IrTiO4 (Cmmm, No. 65), neutral vacant Ir site, supercell size: 24 atoms by DFT (PBE) -> density of states within about 0.4 eV of the Fermi level 0.512 states/eV per atom
ordered Ge0.25Si0.75 (R-3, No. 148), Sb atom occupying a Ge lattice site, site fraction 1/8 by GFN1-xTB (tight binding) -> density of states within about 0.4 eV of the Fermi level 0.231 states/eV per atom
Mg3Au2AgY3 (Amm2, No. 38) by DFT (PBEsol) -> density of states within about 0.4 eV of the Fermi level 0.820 states/eV per atom
VMoS4 (Pmmn, No. 59) by PBE+D3(BJ) (remark: doubtful) -> density of states within about 0.4 eV of the Fermi level 0.461 states/eV per atom
Pt3NaB (P6/mmm, No. 191), Pd atom occupying a Pt lattice site, site fraction 1/18 by DFT (PBEsol) -> density of states within about 0.4 eV of the Fermi level 0.286 states/eV per atom
orthorhombic palladium monogermanide, (010) surface, 3.6 Å thick film by DFT (r2SCAN) -> density of states within about 0.4 eV of the Fermi level 0.476 states/eV per atom
Ru3CoSi8 (Pm-3m, No. 221) by DFT (PBEsol) -> density of states within about 0.4 eV of the Fermi level 0.510 states/eV per atom, highest zone-centre vibration of the computed cell 367.9 cm⁻¹
WTiSe2Te2 (P-6m2), I substituting for Te, 1 in 8 by optB88-vdW -> density of states within about 0.4 eV of the Fermi level 0.265 states/eV per atom